Simulation summary

Crystal & Symmetry & Case & Method & Rhenium Bader net charge at a total defect charge of +3 [e] & Rhenium Bader net charge at a total defect charge of +2 [e] & Rhenium Bader net charge at a total defect charge of +1 [e] & Rhenium Bader net charge at a total defect charge of 0 [e] \\
\hline
zinc-blende ZnS & F-43m & Re on Zn's site & r2SCAN & 1.40 & 1.26 & 1.09 & 0.89 \\